Simulation summary

r2SCAN gives the (100) surface of CuSe2 (Pa-3) an O adsorption energy (r2SCAN) of 1.76 eV, an adsorption energy of OOH calculated with the r²SCAN functional of 4.47 eV and a r2SCAN adsorption energy of O relative to that of OOH of -2.71 eV. r2SCAN gives L12 Ni3Ge (Pm-3m, #221) a crystal elongation from the Wulff construction of 1, an equilibrium morphology flatness of 1, a weighted surface energy of the Wulff shape of 1.937 J/m^2, a formation energy ΔEf for a 5 nm crystallite of -0.072 eV/atom and a degree of sphericity of the equilibrium crystal habit of 0.93. r2SCAN predicts that the (110) surface of Co2CrGa (Fm-3m) has a work function Φ of 4.62 eV. a learned potential, on slabs that it relaxed and DFT didn't gives Y2Co5B4 (Fmmm, #69) a ⟨γ⟩_Wulff (MLIP-relaxed slabs, not DFT-relaxed) of 2.58 J/m^2, a percentage area of the dominant form in the equilibrium habit, from slabs optimised with a machine-learned interatomic potential and not DFT of 19 %, a flatness of the equilibrium crystal shape from slabs relaxed with a machine-learning potential rather than DFT of 1.06, a Wulff shape elongation (MLIP-relaxed slabs, no DFT relaxation) of 1.04 and an equilibrium morphology sphericity (slabs optimised by ML potential, not by DFT) of 0.98. r2SCAN predicts that Sc8Ti9RhB36 (R-3m, #166) has a calculated band gap of 0.00 eV. r2SCAN gives the (312) surface of Mg7Tl5 (Cmmm) a work function Φ of 3.78 eV. HSE06 gives ErCu2ScTe4 (P3m1, #156) (remark: 4f levels left out) a calculated band gap of 0.95 eV. HSE06 gives Li2Ga7 (Cm, #8) a calculated lowest direct bandgap of 0.91 eV. r2SCAN gives Zr6AlAs2 (P-62m, #189) an atomic volume of 20.4 Å³/atom. r2SCAN+U predicts that NaPr2MnTi2O9 (P1, #1) (remark: 4f moments left out) has a magnetic moment of 0.00 Bohr magnetons per atom. r2SCAN gives a scandium aluminate perovskite(120) slab a γ_surf of 1.86 J/m^2. r2SCAN predicts that a ZrOsSi(112) slab (Pnma, #62) has a work function Φ of 4.27 eV. r2SCAN gives a MnGa2(212) slab (P-1, #2) a γ_surf of 1.00 J/m^2. r2SCAN gives a Zn8GaSi7Sb16(121) slab (I-4, #82) a γ_surf of 0.71 J/m^2. RPA, on RPBE's structures predicts that a V4GaGeC2(0001) slab (P-6m2, #187) (sites: 1) has a RPA adsorption energy of N of -2.15 eV. r2SCAN predicts that TiAuAl (P63/mmc, #194) has an average formation energy E_f for a vacancy set of 1.37 eV. r2SCAN+rVV10 gives Y3Te2 (Pnma, #62) a density of 6.12 g/cm^3, a decomposition energy (negative if stable) of -7 meV atom⁻¹, a cohesive energy Ec of 4.89 eV/atom and a density of states at the Fermi level of 0.38 per eV per atom. r2SCAN predicts that the (110) surface of chalcopyrite ZnSiP2 (I-42d) (remark: on (110), nearest to P and Si) has a r2SCAN E_act for H2_ads dissociation of 0.68 eV, a H2 dissociation barrier starting from the gas-phase molecule at the r2SCAN level of 0.628 eV and a r2SCAN transition-state energy for H2 dissociation of 0.63 eV. r2SCAN+rVV10 gives the (10-1) surface of As4S5 (P21/m) a γ_surf of 0.14 J/m^2. r2SCAN gives Pd6Ag3Te (P21/m, #11) a formation energy of -0.15 eV/atom. r2SCAN+rVV10 gives the (102) surface of ZnBeO2 (I-42d) an ionization potential of 6.67 eV. r2SCAN predicts that a dilute Tl impurity in Hf3Si2 (P4/mbm, #127) has an enthalpy of solution of Tl substituting for Si of 1.58 eV, a heat of solution of thallium on the silicon sublattice at the solubility limit of 1.58 eV, a ΔV per Tl-for-Si substitution of 11.5 Å^3 and a solute–vacancy binding energy of Tl substituting for Si of 0.54 eV. r2SCAN+rVV10 gives Mg5SeS4 (R-3m, #166) a density of 3.03 g/cm^3, a decomposition energy (negative if stable) of 8 meV atom⁻¹ and a cohesive energy Ec of 4.05 eV/atom. G0W0 with spin-orbit coupling predicts that Ge2SiSe6 (C2/c, #15) has a calculated band gap of 2.37 eV. r2SCAN gives TaNb3C4 (Cmmm) a formation energy of -0.65 eV/atom. LDA predicts that Ru7B3 (P63mc, #186) has a formation energy of -0.12 eV/atom. r2SCAN predicts that a Hf4SnC3(0001) slab (P63/mmc, #194) (remark: on the Hf side of (0001), next to Hf) has a CH4 dissociation barrier starting from the gas-phase molecule at the r2SCAN level of 0.27 eV, a r2SCAN energy of CH4 fragments coadsorbed on neighboring sites of -2.47 eV and a r2SCAN transition-state energy for CH4 dissociation of 0.27 eV. r2SCAN gives CsGaO2 (Fd-3m, #227) an incompressibility of 92 GPa. r2SCAN gives a TiNbRe2(210) slab (Fm-3m, #225) a work function Φ of 4.17 eV. HSE06+D3 predicts that Sb2Te3 (antimony telluride) (R-3m, #166) has a calculated band gap of 0.20 eV. Experiment gives it a band gap of 0.3 eV (rhombohedral). PBEsol gives B2 NiGa an incompressibility of 178 GPa. r2SCAN+rVV10 predicts that a Ca2HgZn2Se5(001) slab (I-4m2, #119) has an ionization potential of 6.27 eV.